DFT results

| Formula | Space group | Theory | Result |
|---|---|---|---|
| AlInO3 | R-3, no. 148 | the study of doping limits (r2SCAN, against HSE06's band edges) | n-type doping limit (E_CBM − EF) -0.15 eV; VBM-referenced Fermi energy at the hole-doping limit 1.40 eV |
| SnMgCs2Te4 | I-42m, no. 121 | the study of doping limits (r2SCAN+rVV10, against HSE06's band edges) | n-type doping limit (E_CBM − EF) 0.113 eV |
| brannerite-type V2ZnO6 | - | the study of doping limits (r2SCAN, against HSE06's band edges) | n-type doping limit (E_CBM − EF) 0.68 eV; VBM-referenced Fermi energy at the hole-doping limit 1.74 eV |
| ZrAgRbS3 | P2_1/m, no. 11 | the study of doping limits (r2SCAN, against HSE06's band edges) | n-type doping limit (E_CBM − EF) 0.58 eV |
| CdCu2GeSeS3 | Cm, no. 8 | the study of doping limits (r2SCAN, against HSE06's band edges) | n-type doping limit (E_CBM − EF) 0.47 eV; VBM-referenced Fermi energy at the hole-doping limit 0.24 eV; larger of the n-type and p-type doping limits 0.47 eV |
| SnIn2Te | I-42d, no. 122 | the study of doping limits (r2SCAN, against HSE06's band edges) | n-type doping limit (E_CBM − EF) -0.53 eV; VBM-referenced Fermi energy at the hole-doping limit 0.11 eV; larger of the n-type and p-type doping limits 0.11 eV |
| In3CuP2S2 | P-4m2, no. 115 | the study of doping limits (r2SCAN+rVV10, against HSE06's band edges) | n-type doping limit (E_CBM − EF) -0.09 eV; VBM-referenced Fermi energy at the hole-doping limit 0.41 eV |
| ZnSe2 | P-42_1m, no. 113 | the study of doping limits (r2SCAN+rVV10, against HSE06's band edges) | n-type doping limit (E_CBM − EF) 0.21 eV; VBM-referenced Fermi energy at the hole-doping limit -0.29 eV; larger of the n-type and p-type doping limits 0.21 eV |
| CdZn4O5 | I-4m2 | the study of doping limits (r2SCAN, against HSE06's band edges) | n-type doping limit (E_CBM − EF) -1.69 eV; VBM-referenced Fermi energy at the hole-doping limit 0.12 eV |
| HoPO4 | I4_1/amd, no. 141 | the study of doping limits (r2SCAN, against HSE06's band edges) | n-type doping limit (E_CBM − EF) 1.86 eV; VBM-referenced Fermi energy at the hole-doping limit 0.57 eV |
| Ca2Ge3O8 | C2/m, no. 12 | the study of doping limits (r2SCAN, against HSE06's band edges) | n-type doping limit (E_CBM − EF) 0.25 eV |
| Al2Zn3Se6 | R3, no. 146 | the study of doping limits (r2SCAN, against HSE06's band edges) | n-type doping limit (E_CBM − EF) 0.70 eV; VBM-referenced Fermi energy at the hole-doping limit 0.67 eV; larger of the n-type and p-type doping limits 0.70 eV |
| Na2ZnS2 | Ibam | the study of doping limits (r2SCAN+rVV10, against HSE06's band edges) | n-type doping limit (E_CBM − EF) 0.79 eV; VBM-referenced Fermi energy at the hole-doping limit 0.22 eV; larger of the n-type and p-type doping limits 0.79 eV |
| CuInSiTe4 | I-4 | the study of doping limits (r2SCAN, against HSE06's band edges) | n-type doping limit (E_CBM − EF) 0.95 eV; VBM-referenced Fermi energy at the hole-doping limit 0.30 eV; larger of the n-type and p-type doping limits 0.95 eV |
| CdSb2O6 | P-31m, no. 162 | the study of doping limits (r2SCAN, against HSE06's band edges) | n-type doping limit (E_CBM − EF) -1.10 eV; VBM-referenced Fermi energy at the hole-doping limit 1.70 eV |
| Al2ZnO4 spinel | - | the study of doping limits (r2SCAN, against HSE06's band edges) | n-type doping limit (E_CBM − EF) 0.64 eV; VBM-referenced Fermi energy at the hole-doping limit 1.84 eV |